We ran MS2 on Co2ZnSi (space group #65) and found that its density of states within about 0.4 eV of the Fermi energy is 0.474 states/eV per atom.